HfSiGeN4 (space group Cm) / PBE (remark: doubtful: it includes the strain energy of another functional's geometry) / energy of mixing ΔE_mix (reference states: HfGe2N4 and HfSi2N4, both in space group R3m): 25.86 meV/atom